DFT-r2SCAN run on Aurivillius-phase strontium bismuth tantalum oxide (Cmc2_1), As-for-O substitution, on the 8b site with 1 Ta neighbours at a mean 1.89 Å finished: net atomic charge of As from Bader analysis, defect charge state +7 = 2.78 e, net atomic charge of As from Bader analysis, defect charge state +5 = 1.67 e, net atomic charge of As from Bader analysis, defect charge state +3 = 0.87 e, net atomic charge of As from Bader analysis, defect charge state -1 = -1.05 e